Computed values

Crystal & Space group & Theory & Calculated bandgap energy [eV] \\
\hline
RhPtCu2 & C2/m & r2SCAN & 0.00 \\